[PBEsol0] orthorhombic Be1 Se1 Te1 Zn1 (Pmm2), V_{Te}^{0}, 32 atoms/cell: theoretical largest spacing between adjacent energy levels near the Fermi level = 2.966 eV, theoretical E_gap (HOMO-LUMO) = 2.966 eV
[rev-vdW-DF2] low quartz (SiO2): theoretical largest spacing between adjacent energy levels near the Fermi level = 6.455 eV, theoretical E_gap (HOMO-LUMO) = 6.455 eV; vs experiment: band gap 9.0 eV (quartz, approximate)